Computed values

reaction SiCl(OH)(g) + e⁻ → SiCl(g) + OH⁻(g); PBE0-D3(BJ)//ωB97X-D3(BJ) (remark: not checked against measurements); 0 K thermochemical limit for the reaction: 3.55 eV
H⁺ fragment ion production via e⁻ + HfHCl2 → HfCl2 + H⁺ + 2e⁻ in the gas phase; r2SCAN-D4//ωB97X-D3(BJ) (remark: not checked against measurements); 0 K thermochemical limit for the reaction: 16.76 eV
the gas-phase dissociative electron attachment e⁻ + Bi(NMe2)2 → Bi(NMe2) + NMe2⁻; ωB97M-V//ωB97X-D3(BJ) (remark: not checked against measurements; a ground state's spin is unsure); 0 K thermochemical limit for the reaction: 0.97 eV
gas-phase dissociative electron attachment e⁻ + MoO2Cl(NMe2) → MoOCl(NMe2)⁻ + O; r2SCAN-D4//ωB97X-D3(BJ) (remark: not checked against measurements); 0 K thermochemical limit for the reaction: 5.65 eV
S⁺ fragment ion production via e⁻ + FeS2 → FeS + S⁺ + 2e⁻ in the gas phase; B2GP-PLYP-D3(BJ)//ωB97X-D3(BJ) (remark: not checked against measurements; a ground state's spin is unsure); 0 K thermochemical limit for the reaction: 13.08 eV
gas-phase dissociative ionization e⁻ + InMeEt → InMe + C2H5⁺ + 2 e⁻; PBE0-D3(BJ)//ωB97X-D3(BJ) (remark: not checked against measurements); 0 K thermochemical limit for the reaction: 9.05 eV
gas-phase dissociative electron attachment e⁻ + TeHEt → TeH + C2H5⁻; CCSD(T)//ωB97X-D3(BJ) (remark: not checked against measurements); 0 K thermochemical limit for the reaction: 2.35 eV
reaction MoH3(g) + e⁻ → MoH2(g) + H⁻(g); ωB97M-V//ωB97X-D3(BJ) (remark: not checked against measurements); 0 K thermochemical limit for the reaction: 1.69 eV
the gas-phase dissociative ionization e⁻ + HfCp(NH2) → HfCp + NH2⁺ + 2 e⁻; B2GP-PLYP-D3(BJ)//ωB97X-D3(BJ) (remark: not checked against measurements; spin-contaminated); 0 K thermochemical limit for the reaction: 15.61 eV
fragmentation of an isolated BH2(SiH3) molecule into BH2⁻ and SiH3 upon electron attachment; B2GP-PLYP-D3(BJ)//ωB97X-D3(BJ) (remark: not checked against measurements; a ground state's spin is unsure); 0 K thermochemical limit for the reaction: 3.42 eV
the gas-phase dissociative ionization e⁻ + WO2Cl2 → WOCl2 + O⁺ + 2 e⁻; r2SCAN-D4//ωB97X-D3(BJ) (remark: not checked against measurements; a ground state's spin is unsure); 0 K thermochemical limit for the reaction: 21.02 eV
AlCl(NCO)⁻ formation by electron attachment to gas-phase AlCl2(NCO) with loss of a neutral chlorine atom; PBE0-D3(BJ)//ωB97X-D3(BJ) (remark: not checked against measurements); 0 K thermochemical limit for the reaction: 2.65 eV
gas-phase ion-pair formation e⁻ + MoO2Cl(OEt) → MoOCl(OEt)⁺ + O⁻ + e⁻; CCSD(T)//ωB97X-D3(BJ) (remark: not checked against measurements; some of this molecule's thresholds have a large triples correction); 0 K thermochemical limit for the reaction: 13.04 eV
the gas-phase dissociative ionization e⁻ + AlBrI → AlBr⁺ + I + 2 e⁻; PBE0-D3(BJ)//ωB97X-D3(BJ) (remark: not checked against measurements); 0 K thermochemical limit for the reaction: 10.72 eV
gas-phase ion-pair formation e⁻ + AuMe3(PMe3) → AuMe3⁻ + PMe3⁺ + e⁻; B2GP-PLYP-D3(BJ)//ωB97X-D3(BJ) (remark: not checked against measurements); 0 K thermochemical limit for the reaction: 8.44 eV
the gas-phase dissociative electron attachment e⁻ + GeCl3(dmae) → GeCl3⁻ + dmae, dmae: 2-dimethylaminoethoxo; PBE0-D3(BJ)//ωB97X-D3(BJ) (remark: not checked against measurements); 0 K thermochemical limit for the reaction: -0.24 eV
dissociative ionization of gaseous Si(GeH3)Cl3 by electron impact to give SiCl3 + GeH3⁺ + 2 e⁻; PBE0-D3(BJ)//ωB97X-D3(BJ) (remark: not checked against measurements); 0 K thermochemical limit for the reaction: 11.09 eV
fragmentation of an isolated MoF5(NCO) molecule into MoF5⁻ and NCO upon electron attachment; r2SCAN-D4//ωB97X-D3(BJ) (remark: not checked against measurements); 0 K thermochemical limit for the reaction: -0.04 eV
gas-phase dissociative electron attachment e⁻ + tBuCOOH → (CH3)3CCO + OH⁻, parent molecule: pivalic acid; r2SCAN-D4//ωB97X-D3(BJ) (remark: not checked against measurements); 0 K thermochemical limit for the reaction: 2.87 eV
gas-phase dissociative electron attachment e⁻ + SnMe2(OH)2 → SnMe2(OH)⁻ + OH; ωB97M-V//ωB97X-D3(BJ) (remark: not checked against measurements); 0 K thermochemical limit for the reaction: 2.18 eV
gas-phase dissociative electron attachment e⁻ + nBu → 1-C4H8 + H⁻, parent molecule: butyl radical; PBE0-D3(BJ)//ωB97X-D3(BJ) (remark: not checked against measurements); 0 K thermochemical limit for the reaction: 0.92 eV
reaction IrCl(CO)3(g) + e⁻ → Ir(CO)3(g) + Cl⁻(g); r2SCAN-D4//ωB97X-D3(BJ) (remark: not checked against measurements); 0 K thermochemical limit for the reaction: 0.34 eV
polar dissociation of an isolated CuF(OH) molecule to Cu(OH)⁺ and F⁻ by electron impact; ωB97M-V//ωB97X-D3(BJ) (remark: not checked against measurements); 0 K thermochemical limit for the reaction: 9.74 eV
gas-phase dissociative electron attachment e⁻ + 2-C4F8 → CF3CFCCF3⁻ + F, parent molecule: (E)-octafluoro-2-butene; ωB97M-V//ωB97X-D3(BJ) (remark: not checked against measurements); 0 K thermochemical limit for the reaction: 1.76 eV
reaction RhH(PF3)(g) + e⁻ → RhH(g) + PF3⁻(g); B2GP-PLYP-D3(BJ)//ωB97X-D3(BJ) (remark: not checked against measurements); 0 K thermochemical limit for the reaction: 2.69 eV
gas-phase dissociative ionization e⁻ + ScCl2(OEt) → ScCl2⁺ + OEt + 2 e⁻; r2SCAN-D4//ωB97X-D3(BJ) (remark: not checked against measurements; a structure keeps a stray imaginary mode); 0 K thermochemical limit for the reaction: 11.91 eV
the gas-phase ion-pair formation e⁻ + Si(SiH3)F → SiF⁺ + SiH3⁻ + e⁻; B2GP-PLYP-D3(BJ)//ωB97X-D3(BJ) (remark: not checked against measurements); 0 K thermochemical limit for the reaction: 8.43 eV
gas-phase dissociative electron attachment e⁻ + ZnMe(OEt) → ZnMe⁻ + OEt; PBE0-D3(BJ)//ωB97X-D3(BJ) (remark: not checked against measurements; a structure keeps a stray imaginary mode); 0 K thermochemical limit for the reaction: 2.74 eV
dissociative ionization of gaseous PdO(OH) by electron impact to give PdO + OH⁺ + 2 e⁻; r2SCAN-D4//ωB97X-D3(BJ) (remark: not checked against measurements); 0 K thermochemical limit for the reaction: 16.13 eV
dissociative ionization of gaseous P(CF3)3 by electron impact to give P(CF3)2 + CF3⁺ + 2 e⁻; PBE0-D3(BJ)//ωB97X-D3(BJ) (remark: not checked against measurements); 0 K thermochemical limit for the reaction: 11.84 eV
the gas-phase dissociative ionization e⁻ + AlF3(CO) → AlF3⁺ + CO + 2 e⁻; ωB97M-V//ωB97X-D3(BJ) (remark: not checked against measurements; unsure, as CCSD(T) disagrees); 0 K thermochemical limit for the reaction: 14.73 eV
the gas-phase dissociative electron attachment e⁻ + BEtCl → BCl + C2H5⁻; CCSD(T)//ωB97X-D3(BJ) (remark: not checked against measurements); 0 K thermochemical limit for the reaction: 2.70 eV